crystal  system  theory  remark  result
SiCl₂I₂(ads) → SiCl₂I(ads) + I(ads) on Si-terminated Mo₅Si₃(110)  -  r2SCAN+rVV10//rev-vdW-DF2  the same calculation in rev-vdW-DF2 missed its lab check; DFT didn't follow the whole path  activation energy from the adsorbed reactant 0.23 eV; apparent activation energy relative to the gas-phase reactant -0.52 eV
gaseous GaCl(NEtMe)  name: chloro(ethylmethylamido)gallium  G0W0@ωB97X-D3(BJ)//ωB97X-D3(BJ)  not checked against measurements  vertical ionization energy from occupied level 7 (counted from the HOMO, degenerate levels as one) 12.9 eV; vertical ionization energy from occupied level 8 (counted from the HOMO, degenerate levels as one) 13.0 eV; vertical ionization energy from occupied level 9 (counted from the HOMO, degenerate levels as one) 13.6 eV; vertical ionization energy from occupied level 10 (counted from the HOMO, degenerate levels as one) 13.8 eV; vertical ionization energy from occupied level 11 (counted from the HOMO, degenerate levels as one) 14.1 eV; vertical ionization energy from occupied level 12 (counted from the HOMO, degenerate levels as one) 14.7 eV
gaseous Ti(NCO)(NMe2)3  name: tris(dimethylamido)(isocyanato)titanium  binary-encounter-Bethe (BEB) theory on G0W0 levels//ωB97X-D3(BJ)  not checked against measurements  maximum total ionisation cross section by electron impact 34.6 Å²; electron ionization (EI) cross-section peak energy 77 eV
4H-silicon carbide  Al on the Si site adjacent to Sc on the Si site, in its lowest form at each charge  DFT-r2SCAN  the spin is unsure; not checked against measurements  lowest principal value of the force dipole tensor at defect charge q = 0 (positive when it dilates the crystal) 14.1 eV; middle principal value of the elastic dipole tensor Pij at q = 0 (positive = expands the crystal) 16.8 eV; highest principal component of the elastic dipole tensor, P_max (charge state 0, positive for expansion of the host) 22.5 eV
2×1-reconstructed (100) face of germanium with each row consisting of identically oriented SH–Ge–Ge–H dimers  band of the Hf-S stretch of S bonded to Ge and Hf (mixed with the Ge-S stretch of S bonded to Ge and Hf; one mode per cell) at the reacting site after the step S-H* + HfCl4 → S-HfCl3* + HCl, 1.3 nm² cell  r2SCAN+rVV10  not checked against measurements; the product may have lower forms  IR intensity per cell with the field normal to the surface 0.3 km/mol
hydroxylated α-Al2O3(0001), with 15.3 bridging OH per nm²  O atom (bonded to C and Al; accepting an H bond from O; one of 3 alike) of intact adsorbed Al(OMe)3, coverage 0.73 per nm²  HSE06 ΔSCF on r2SCAN+rVV10 geometries  its lab check passed, but had no case like this  binding energy Eb of the oxygen 1s level with respect to the vacuum level of the surface without adsorbates (calibrated to one measured line) 535.95 eV; O 1s binding energy shift relative to the substrate peak 1.79 eV
F-covered Au(100) at a coverage of 5.9 F atoms/nm², starting from the clean surface  reaction 1/2 F2(g) → F(surface), 1.34 nm² cell  RPBE//r2SCAN+rVV10  r2SCAN+rVV10 missed its lab check  mean reaction energy between zero coverage and this coverage -1.54 eV; mean reaction energy between 3.0 nm⁻² and this coverage -1.41 eV
initially bare Mo(110), then modified (added Br: 7.2 per nm²)  recoil ejection of MoBr2 from the surface, kick along the outward normal to the group MoBr2 as a whole with ligands that it shared with its neighbours, which has 10 Mo-Mo and 4 Br-Mo bonds to the surface and whose Mo lies 2.08 Å below the highest atom, 0.84 nm² cell at 0 K, one trajectory after a recoil of 9.642 eV  r2SCAN molecular dynamics  -  backward pull on the MoBr₂ unit 244.53 fs into the trajectory 0.54 eV/Å; backward pull on the MoBr₂ unit 328.53 fs into the trajectory 0.19 eV/Å
clean α-quartz SiO₂(0001) with its dangling bonds closed by Si-O-Si linkages  reaction NH3 → NH2* + H* (dissociative adsorption), 1.44 nm² cell  r2SCAN+rVV10  not checked against measurements  binding energy of the reactant to the surface (negative if bound) -0.22 eV; reaction energy from separated reactants to product at the most stable site found -0.27 eV
Ru(CO)₅ adsorbed on the Al/Ru termination of RuAl(110)  -  rev-vdW-DF2  a pose with a barely broken bond is lower; some starts fell apart, so it may be short-lived  change in zero-point vibrational energy (ZPVE) upon adsorption -0.06 eV; Bader net charge Q_ads -2.16 e; ΔWF on adsorption, 1.77 nm² per adsorbate 0.43 eV; ω_max of the adsorbate (harmonic) 2022 cm^-1
single Mg adatom on the Ta(110) surface  -  RPBE  the same calculation in r2SCAN+rVV10 missed its lab check on metal adatoms  atomic adsorption energy with respect to the isolated atom (negative means binding) -1.735 eV
amorphous indium gallium zinc oxide with an atomic ratio of In:Ga:Zn = 2:3:1  O atom (bonded to 2 Ga and 1 Zn; 3.00 Å from the defect) at interstitial H (charge -1; as H on metal; nearest metals Zn at 1.7 Å, Ga at 2.0 Å, In at 2.2 Å, In at 2.3 Å and Zn at 2.9 Å)  DFT-r2SCAN  not checked against measurements; a learned potential made the glass; usually not the lowest form at this charge; without the cell's charged background, about 0.2 eV higher per unit of positive charge; with the core hole its sign may differ  initial-state O 1s core-level shift (CLS) from the mean O binding energy in the defect-free film -0.05 eV; initial-state O 1s core-level shift (CLS) from the same atom's binding energy in the pristine structure 0.03 eV